Simulation summary

formula & symmetry & case & method & remark & result \\
\hline
HfZrO4 & Pc & interstitial H, an ordered alloy, in its lowest form at each charge & HSE06 hybrid DFT & not checked against measurements & minimum eigenvalue of the elastic dipole tensor P(q = -1), electron chemical potential at the VBM (positive for a defect that expands the host) -2.1 eV; P2 (principal elastic dipole components ordered P1 ≤ P2 ≤ P3, positive = expansive), q = -1, EF = E_VBM 5.8 eV; highest elastic dipole principal value for the defect with charge -1, Fermi level at the top of the valence band (expansion positive) 8.6 eV \\
the transition state for diffusion of N into the Al/Ir-terminated IrAl(110) surface & - & 2.0 N atoms/nm², between its most stable site up to 2.15 Å deep and that 2.15 to 4.3 Å deep & rev-vdW-DF2 & - & N local-mode frequency, lower of two normal to the migration path, host frozen 419 cm⁻¹; upper transverse-mode frequency of nitrogen in the rigid-lattice approximation 779 cm⁻¹ \\
gaseous XeF & - & name: xenon monofluoride & r2SCAN-D4//ωB97X-D3(BJ) & not checked against measurements & vertical IE 11.91 eV; adiabatic IE 10.72 eV; E(neutral) − E(anion) with both at the neutral equilibrium geometry 2.70 eV; EA_ad (anion is a loosely bound fragment complex) 3.07 eV; vertical detachment energy of the anion (weakly bound fragments) 3.34 eV \\
the aqueous cleavage of the Si-N bond of Si(NH2)2F-NHSiH3 (a cluster model of silicon nitride) by H2SO4 & - & 3 further explicit waters, etchant at 1 mol/L, its parts already together, associative path & ωB97M-V/SMD//B3LYP-D4 & this method missed its lab check; probably overstates the barrier, as another protonated group would leave first; ωB97M-V's Si-N barriers are far below those from measured etch rates & Gibbs energy of activation at 25 °C taken as the largest increase from the reactants or any preceding minimum 36.6 kJ/mol; per-bond log10 TST rate (rate in s⁻¹) for 1 M preassociated etchant at T = 25 °C 6.4 \\
OH-terminated α-quartz SiO2(0001) with 9.7 OH nm⁻² as geminal silanols & - & C atom (in C11H25HfN3; bonded to 3 H and N; 3.0 Å above the adsorbate-free surface's top heavy atom; one of 5 alike) of reacted HfCp(NMe2)3 (turned into C11H25HfN3 (with H2 from the slab, on O)), coverage 0.70 per nm² & HSE06 ΔSCF on r2SCAN+rVV10 geometries & its lab check passed, but had no case like this; other products may be lower & C 1s XPS binding energy referred to the vacuum level of the surface before adsorption and calibrated to a single measured peak 291.88 eV \\
second transition state in the aqueous cleavage of the Sn-O bond of Sn(CH3)(OH)2-OSn(OH)2CH3 (a cluster model of a tin-oxo resist) by Cl⁻ & - & 3 further explicit waters, etchant at 1 mol/L, a path on which the metal first binds the new group; at this point: Sn-O breaks & B3LYP-D4/C-PCM & - & distance between the central Sn and the leaving O 3.143 Å; absolute value of the imaginary frequency 60 cm⁻¹ \\
hexagonal Ru & P6_3/mmc & Au impurity on the (0001) surface, unreconstructed, with the A step (close-packed, with a square microfacet), on the vicinal (01-19) surface with terraces 10.5 Å wide on average, between A and B steps in turn, one Au per 8.1 Å of step, with Au in place of a top-layer Ru atom in the terrace's middle & DFT (PBEsol) & - & height h above the ideal (unrelaxed) terrace 0.23 Å; minimum Au-Ru distance 2.76 Å \\
gas-phase dissociative electron attachment e⁻ + CH2NHMe → MeN=CH2 + H⁻ & - & parent molecule: methylaminomethyl radical & ωB97M-V//ωB97X-D3(BJ) & not checked against measurements & thermochemical onset at 0 K 0.75 eV \\
amorphous In-Ga mixed oxide with a molar In-to-Ga ratio of 3:1 & - & O atom (bonded to 2 In and 1 Ga; 1.77 Å from the defect) at interstitial H (charge -1; as a hydroxyl; nearest metals In at 2.6 Å, In at 2.8 Å, In at 2.8 Å, In at 2.9 Å and Ga at 3.0 Å) & r2SCAN meta-GGA & such values missed their lab check; a learned potential made the glass; the structure isn't a minimum in HSE06; it may ionize in a larger cell; metals trap two of the electrons, and in HSE06 such forms are almost never as stable as charge +1; includes a lasting rearrangement of the glass & ¹⁷O quadrupolar coupling constant C_Q 4.98 MHz; ηQ 0.32 \\
strontium-doped wurtzite Zn0.67Mg0.33O (4.17% of cation sites) & - & stress-free, one quasi-random Zn30Mg16Sr2O48 cell & HSE06 hybrid DFT & not checked against measurements & thickness coupling coefficient kt² 12.2 % \\
adsorbed BH on Cu(111) & - & - & rev-vdW-DF2 & this method missed its lab check & formation energy referenced to gas-phase BH3 and H2 -0.30 eV \\
niobium- and nitrogen-doped HfO2 in the nonpolar Pbcn o-phase (12.5% of cation sites and 6.25% of anion sites, respectively) & - & stress-free, one quasi-random Hf28Nb4O60N4 cell & r2SCAN meta-GGA & not checked against measurements & energy relative to the polar o-phase (Pca2_1) 8.7 meV per formula unit \\